Computed values

We ran optB88-vdW//rev-vdW-DF2 on the decomposition of surface-bound CH3C(C)C(CH)CH3 to surface-bound CH3C(C)C(C)CH3 and hydrogen adatom on Ru(0001) (remark: the same calculation in rev-vdW-DF2 missed its lab check) and found that its activation energy from the adsorbed reactant is 0.33 eV. When CCHCHCHCC* → CCHCHCHC* + C* on Ir(111) is calculated with r2SCAN+rVV10//rev-vdW-DF2 (remark: the same calculation in rev-vdW-DF2 missed its lab check), the activation energy from the adsorbed reactant is 0.92 eV. When the surface step SiH(ads) → H(ads) + Si(ads) on CoSi2(111) with Si termination is calculated with RPBE//rev-vdW-DF2, the activation energy from the adsorbed reactant is 0.96 eV. When the reaction cyclo[C(CH2CH3)(SiH)CHCHCHCH]* → (EtCp)* + SiH* on Ru/Si-terminated CsCl-type RuSi(110) is calculated with RPBE//rev-vdW-DF2, the activation energy from the adsorbed reactant is 0.63 eV. We ran rev-vdW-DF2 on H loss from adsorbed CH2C(CH2)NH2 to give CH2C(CH)NH2* and H* on β-Mo2N(001) with Mo/N termination (remark: this method missed its lab check; the program warned about an electronic state) and found that its activation energy from the adsorbed reactant is 0.51 eV. We ran r2SCAN+rVV10//rev-vdW-DF2 on the conversion of *cyclo[C(CH2CH3)(O)CHCHCHCH] to *EtCp and *O on the (110) facet of Mo (remark: the same calculation in rev-vdW-DF2 missed its lab check) and found that its activation energy from the adsorbed reactant is 0.25 eV. We ran rev-vdW-DF2 on cleavage of hydrogen from surface-bound SiH2, with SiH and H both staying adsorbed, on C54-TiSi2(111) terminated by silicon (remark: this method missed its lab check; the surface itself rearranges) and found that its activation energy from the adsorbed reactant is 0.36 eV. When SiH2* dissociation to SiH* + H* on Si-terminated PtSi(011) (cell axes ordered b < a < c) is calculated with RPBE//rev-vdW-DF2, the activation energy from the adsorbed reactant is 0.62 eV. We ran rev-vdW-DF2 on decomposition of adsorbed Ti(HF)(NH)F to adsorbed Ti(NH)F and adsorbed HF on N/Ti-terminated TiN(100) (remark: this method missed its lab check; freeing the products takes more than this barrier; a reactant or product has no intact minimum) and found that its activation energy from the adsorbed reactant is 0.20 eV. We ran r2SCAN+rVV10//rev-vdW-DF2 on the decomposition of surface-bound CCHCHCHC to surface-bound CCHCHCC and hydrogen adatom on Cu(111) (remark: the same calculation in rev-vdW-DF2 missed its lab check; a much lower path may exist) and found that its activation energy from the adsorbed reactant is 1.70 eV. When the reaction CHC(C)OH* → CHC(C)O* + H* on Rh(211) is calculated with RPBE//rev-vdW-DF2, the activation energy from the adsorbed reactant is 0.79 eV. We ran rev-vdW-DF2 on the reaction chain-C6* → CCCCC* + C* on Co/Si-terminated CoSi(100) (chain-C6: a chain of bare carbon atoms) (remark: this method missed its lab check; the barrier may be far too high, as the path may not begin at the reactant's lowest pose) and found that its activation energy from the adsorbed reactant is 1.54 eV. When Cl transfer to the surface, SiClOC(CH3)(CHC(CH3)(O))* → SiOC(CH3)(CHC(CH3)(O))* + Cl*, on Si-terminated NiSi2(111) is calculated with optB88-vdW//rev-vdW-DF2 (remark: the same calculation in rev-vdW-DF2 missed its lab check), the activation energy from the adsorbed reactant is 0.67 eV. When the reaction MoO(OH)* → MoO* + OH* on Mo/Si-terminated tetragonal MoSi2(110) is calculated with optB88-vdW//rev-vdW-DF2 (remark: the same calculation in rev-vdW-DF2 missed its lab check), the activation energy from the adsorbed reactant is 1.71 eV. When N(CH3)2 group transfer from adsorbed Al(N(CH3)2)(C2H5) to the Al-terminated Al3Ti(110) surface leaving adsorbed Al(C2H5) is calculated with rev-vdW-DF2 (remark: this method missed its lab check), the activation energy from the adsorbed reactant is 0.78 eV. We ran RPBE//rev-vdW-DF2 on the reaction C5H6* → C5H5* + H* on the Ni(111) surface and found that its activation energy from the adsorbed reactant is 0.38 eV and its E_TS relative to the gas-phase reactant is 0.13 eV.